When O3 Ti1 V1 (R3c) is calculated with PBE, the largest on-site spin moment is 1.809 Bohr magnetons. When Ge1 N4 Si2 (Pm) is calculated with HSE06, the calculated widest gap in the density of states around EF is 5.085 eV and the calculated occupied-unoccupied gap is 5.085 eV.